Simulation summary

At the r2SCAN with semicore states level, an O atom (bonded to 1 In and 2 Ga at 1.86 to 2.14 Å) in a-InGaZnO$_4$ (cooling rate 3 K/ps) (quenched sample no. 2, free of defects) (remark: such values missed their lab check; a learned potential made the glass) shows a ¹⁷O C_Q of 5.61 MHz.